Computed values

Q: What does LAK on r²SCAN geometries give for a Zn atom (bonded to 4 O; 2.17 Å from the defect) at an O vacancy (charge +2; the missing O was bonded to 1 In, 1 Ga and 1 Zn; nearest metals Zn at 2.2 Å, Ga at 2.5 Å, In at 2.7 Å, Ga at 3.2 Å and In at 3.4 Å) in melt-quenched amorphous InGaZnO4 (quench rate 3 K/ps) (remark: such values missed their lab check; a learned potential made the glass)?
A: The electric quadrupole interaction constant C_Q(⁶⁷Zn) is 42.1 MHz.